Simulation summary

r2SCAN+D3(BJ) run on Hf3TiS8 (space group R-3m), sheet, 2 layers finished: conduction band minimum below the vacuum level = 5.59 eV
r2SCAN+D3(BJ) run on In2Ta2CO7 (space group P1), middle pair finished: total spin magnetic moment of the cell = 4 μB, highest spin magnetic moment among all atomic sites = 1.296 μB
WC run on Sc₂Pd₅Au₅ (space group C2/m, No. 12), v_Au⁰ center (next to 2 Au, 8 Pd and 2 Sc), 36-site supercell finished: electronic density of states near the Fermi level (within about 0.4 eV) = 0.337 states/eV per atom
SOGGA run on Bi₂O₂BrI, 2D slab (remark: doubtful) finished: IP = 6.38 eV
r2SCAN run on TaRuFeAl (110) surface (space group F4̄3m, No. 216), film 12.7 angstroms in thickness (remark: doubtful: the cells may be in different spin or electronic states, so their differences needn't come from the stated change) finished: surface formation energy = 3.04 J m⁻²
HSE03 run on BaCaSn (space group Pnma), (001) surface, 4.8 Å film finished: conduction band minimum below the vacuum level = 1.67 eV
rVV10 run on TiNbMo (112̄0) surface (space group P3m1, No. 156), film 11.2 angstroms in thickness (remark: doubtful: it includes the strain energy of another functional's geometry) finished: surface formation energy = 2.40 J m⁻²
r2SCAN run on TiCoAl₂ (112̄0) surface (space group R3̄m, No. 166), film 4.1 angstroms in thickness finished: average nearest-neighbor distance = 2.484 angstrom, distance between the top and bottom atomic planes of the slab = 2.738 angstrom, min. internuclear distance = 2.169 angstrom
HISS run on KSnFI₂ (space group P2₁/m, No. 11), 2D slab, layer count 2 finished: computed energy band gap = 3.66 eV
vdW-DF-cx run on BaFeCoP₂ (space group I4̄m2, No. 119) finished: electronic density of states near the Fermi level (within about 0.4 eV) = 0.586 states/eV per atom
HISS run on Al3B2As5 (space group Imm2), (100) surface, 5.6 Å film finished: computed minimum direct band gap = 0.942 eV
r2SCAN+rVV10 run on Ti₆CoCu₅ (010) surface (space group Cmm2, No. 35), film 12.9 angstroms in thickness finished: work function = 4.39 eV